First-principles data

compound & symmetry & system & method & remark & result & lab value \\
\hline
calcium metavanadate(110) & C2/m, No. 12 & t$_{film}$ = 10.4 Å & PBE & - & surface energy 0.42 J/m² & - \\
lithium niobite (LiNbO$_{2}$) & - & - & PBEsol & - & formation energy -2.51 eV per atom & - \\
ScZr3Si4 & Imm2 & - & PET-MAD-S 1.6 (machine-learned potential) & - & bulk modulus 122 GPa & - \\
SiGeCO$_{6}$ & P2, No. 3 & - & LDA & doubtful: the cell and its end members may not have kept one structure & energy of mixing from Si2GeO6 and GeC2O6 in the C222 structure -23.79 meV/atom & - \\
MgZnO$_{2}$ & R3m, No. 160 & - & rigid-ion Morse (force field) & - & volume 11.9 Å³ per atom & - \\
NaLiNb$_{2}$O$_{6}$ & R3, No. 146 & neutral lithium antisite on the niobium site (site 2 of 2), relative to the pure elements, supercell of 40 atoms & PBE & - & formation energy 11.78 eV & - \\
bcc iron(111) & Im$\bar{3}$m, No. 229 & t$_{film}$ = 10.6 Å & PBE & - & surface energy 2.74 J/m² & Fe (Im-3m): mean surface energy = 1.95 J/m² \\
HfP & Fm-3m & (001) surface, 13.1 Å film & LDA & - & work function 3.98 eV & - \\
β-ZrSi & Cmcm & (001) surface, 13.1 Å film & LDA & - & calculated band gap 0.00 eV & bulk ZrSi (phase not stated): band gap = 0 eV (metallic, no gap) \\
β-molybdenum disilicide(0001) & P6$_{2}$22, No. 180 & t$_{film}$ = 11.0 Å & LDA & doubtful: it includes the strain energy of another functional's geometry & surface energy 2.40 J/m² & - \\
Hf$_{5}$CN$_{4}$ & R$\bar{3}$m, No. 166 & neutral interstitial boron, 30 atoms per supercell & LDA & - & density of states within about 0.4 eV of the Fermi level 0.245 states/eV per atom & - \\
ThSc3As4 & Pm-3m & - & SCAN & - & density of states within about 0.4 eV of the Fermi level 0.258 states/eV per atom; energy of mixing from ThAs and ScAs in the Fm-3m structure 77.61 meV/atom & - \\
orthorhombic lanthanum scandate & - & neutral lanthanum antisite on the scandium site, relative to the pure elements, supercell of 40 atoms & PET-OMat-S (machine-learned potential) & - & formation energy 2.17 eV & - \\
rocksalt aluminum arsenide & Fm$\bar{3}$m, No. 225 & - & PBE & - & bulk modulus 81 GPa & AlAs (F-43m): bulk modulus = 77.2 GPa \\
ZrTiO4 & I-4m2 & (100) surface, 7.8 Å film & HSE03 & - & ionization energy 7.64 eV & - \\
InGaS2 & P-3m1 & sheet, 1 layer & r2SCAN+rVV10 & - & hole mass (harmonic mean over directions) 3.452 m_e & - \\
YScAl$_{4}$N$_{6}$ & Cm, No. 8 & neutral vacancy on the aluminum sublattice (site 2 of 2), relative to the pure elements, supercell of 36 atoms & RPBE & doubtful: it includes the strain energy of another functional's geometry & formation energy 8.49 eV & - \\
B2 SiRu(110) & - & t$_{film}$ = 8.2 Å & RPBE & - & density of states within about 0.2 eV of the Fermi level 0.434 states/eV per atom & - \\
B1 lanthanum antimonide & - & neutral vacancy on the lanthanum sublattice, 32 atoms per supercell & PBEsol & - & mean outward shift of the defect site's first shell of neighbours 0.021 Å; largest shift of a host atom 0.022 Å & - \\
CaMn$_{2}$Si$_{4}$O$_{12}$ & C2, No. 5 & neutral vacancy on the oxygen sublattice (site 3 of 6), 38 atoms per supercell & r²SCAN & - & density of states within about 0.4 eV of the Fermi level 0.047 states/eV per atom; spin polarisation near the Fermi level 100 %; net spin moment of the cell 16 μB; largest spin moment on one atom 3.764 μB & - \\
B$_{2}$AsSb & R3m, No. 160 & arsenic-site sulfur, 14.3% S substitution & PBE & doubtful: the k-points may have missed a band edge, or a crossing of bands & calculated widest gap near the Fermi level 0.649 eV & - \\
CdHgSSe(11$\bar{2}$0) & R3m, No. 160 & t$_{film}$ = 4.3 Å & PBE & - & ionization energy 5.69 eV & - \\
indium bismuthide & P6$_{3}$/mmc, No. 194 & - & LDA & doubtful & mean Fermi velocity 8.133 10⁵ m/s & - \\
Sn$_{2}$HfGe$_{3}$Si$_{2}$O$_{16}$ & Pmm2, No. 25 & - & MACE-MPA-0 (machine-learned potential) & - & volume 10.3 Å³ per atom & - \\